Calculated properties

| Crystal | Space group | Case | Method | Remark | Result |
|---|---|---|---|---|---|
| Ca₄Sn₂N | I4₁/amd, no. 141 | - | TM | - | density of electronic states g(E) within roughly 0.4 eV on either side of the Fermi level 0.481 states/eV per atom |
| Nb₄W₂Mo₃ | P3̄m1, no. 164 | hafnium incorporated on the niobium sublattice (14-fold site), on 1 of 16 sublattice sites | optB88-vdW | doubtful: the average over energy may be far from the value at the Fermi level itself, and can even change the other way | density of electronic states g(E) within roughly 0.4 eV on either side of the Fermi level 0.613 states/eV per atom |
| ordered Hf₀.₅Ti₀.₅Ir₂Zn | P4/mmm, no. 123 | neutral antisite titanium on the iridium sublattice, calculated in a cell of 32 atoms | HSE | - | density of electronic states g(E) within roughly 0.4 eV on either side of the Fermi level 0.160 states/eV per atom |
| Ti4TaNb3Ru8 | R-3m | W substituting for Ti (site 1 of 2), 8.33% W | r²SCAN | - | density of electronic states g(E) within roughly 0.4 eV on either side of the Fermi level 0.661 states/eV per atom |
| HfRuGe | Cc, no. 9 | bismuth incorporated on the germanium sublattice (next to 3 Hf and 6 Ru), on 1 of 12 sublattice sites | HISS | - | density of electronic states g(E) within roughly 0.4 eV on either side of the Fermi level 0.207 states/eV per atom |
| Pt₃S₃Te₂Se | Cm, no. 8 | - | rVV10 | - | density of electronic states g(E) within roughly 0.4 eV on either side of the Fermi level 0.251 states/eV per atom; G_VRH 29.09 GPa; VRH Young's modulus 73.11 GPa; maximum zone-centre vibrational frequency of the computational cell 319.3 cm^-1; E_mix (ref. PtSSe and PtSTe, both Cm) -9.260 meV/atom; ν (Hill average) 0.257 |
| Sc₃NiCu₂ | Cmmm, no. 65 | neutral antisite scandium on the copper sublattice, calculated in a cell of 24 atoms | r²SCAN | - | density of electronic states g(E) within roughly 0.4 eV on either side of the Fermi level 0.741 states/eV per atom |
| Nb5C4N | R-3m | neutral C vacancy (site 2 of 2), 40-atom cell | r²SCAN | - | density of electronic states g(E) within roughly 0.4 eV on either side of the Fermi level 0.376 states/eV per atom |
| Ba₂FeTaO₆ | P4/mmm, no. 123 | sulfur incorporated on the oxygen sublattice (next to 2 Ta), on 1 of 24 sublattice sites | r²SCAN | not the ground state | density of electronic states g(E) within roughly 0.4 eV on either side of the Fermi level 0.126 states/eV per atom; spin polarisation of the electronic states near the Fermi level -64.97 %; largest local magnetic moment (spin contribution) 3.980 μ_B |
| Hf₂Zr₂Ni₃As₈ | P4̄m2, no. 115 | - | HSE | - | density of electronic states g(E) within roughly 0.4 eV on either side of the Fermi level 0.250 states/eV per atom |
| AgCu₈In₃ | P3m1, no. 156 | neutral indium vacancy (next to 12 Cu and 4 In), calculated in a cell of 36 atoms | r²SCAN+D4 | - | density of electronic states g(E) within roughly 0.4 eV on either side of the Fermi level 0.337 states/eV per atom |
| HfPdNiAl | P-6m2 | - | r²SCAN | - | density of electronic states g(E) within roughly 0.4 eV on either side of the Fermi level 0.514 states/eV per atom |